Calculated properties

[r²SCAN] Sr2CaLaNi8 (space group R3m), pressurized to 8 GPa: electronic density of states near the Fermi level (within about 0.4 eV) = 0.659 states/eV per atom
[GGA-PBEsol] ZnInSbSe (space group R3m): volume per atom = 29 Å³/atom
[BLYP] Sb2RuFeO6 (space group Cm): net magnetic moment μ = 0.5 μ_B/atom
[r²SCAN] TiNb6Ga (space group Amm2): E_form = -0.1 eV per atom
[GGA-PBEsol] HgHfN2 (space group P3m1): lowest optical-branch frequency at the BZ center (negative for an imaginary mode) = -59.45 1/cm
[WC] CsMoSO6 (space group P312): electronic density of states near the Fermi level (within about 0.2 eV) = 0.233 states/eV per atom, near-EF spin polarization = 29.77 %, largest on-site spin moment = 0.348 Bohr magnetons
[PET-OMat-S (machine-learned potential)] NaLi2Y3S6 (space group C2/m): E_form = -1.9 eV per atom
[HSE] HfFe4Pd (space group F-43m): lowest optical-branch frequency at the BZ center (negative for an imaginary mode) = 103.9 1/cm